K2Li14Zr3O14 [Immm], at 300 K
functional: DFT-r2SCAN
median free path (heat carriers): 23 nm
median speed (heat carriers): 3.5 km/s
median lifetime (heat carriers): 5.9 ps

rhombohedral CaHf(BO<sub>3</sub>)<sub>2</sub> [R-3, rhombohedral], at 600 K
functional: DFT-r2SCAN
median free path (heat carriers): 16 nm
median speed (heat carriers): 3.0 km/s
median lifetime (heat carriers): 5.2 ps

tetragonal AGGS [I-4, tetragonal], at 300 K
functional: DFT-r2SCAN
median free path (heat carriers): 49 nm
median speed (heat carriers): 2.0 km/s
median lifetime (heat carriers): 23 ps

GaAlP2 [R3m], at 600 K
functional: DFT-r2SCAN
median free path (heat carriers): 150 nm
median speed (heat carriers): 3.6 km/s
median lifetime (heat carriers): 39 ps

monoclinic PtGeS<sub>3</sub> [C2/m, monoclinic], at 600 K
functional: r²SCAN+rVV10
median free path (heat carriers): 39 nm
median speed (heat carriers): 2.8 km/s
median lifetime (heat carriers): 12 ps

monoclinic Sr<sub>2</sub>CaRhO<sub>6</sub> [P2<sub>1</sub>/c, monoclinic], at 300 K
functional: DFT-r2SCAN
median free path (heat carriers): 28 nm
median speed (heat carriers): 3.0 km/s
median lifetime (heat carriers): 7.1 ps

rhombohedral MnPtF<sub>6</sub> [R-3, rhombohedral], at 600 K
functional: r²SCAN+U
median free path (heat carriers): 9.7 nm
median speed (heat carriers): 2.6 km/s
median lifetime (heat carriers): 3.5 ps

orthorhombic Fe<sub>2</sub>ZrO<sub>5</sub> [Cmcm, orthorhombic], at 600 K
functional: r²SCAN+U
median free path (heat carriers): 27 nm
median speed (heat carriers): 3.3 km/s
median lifetime (heat carriers): 6.4 ps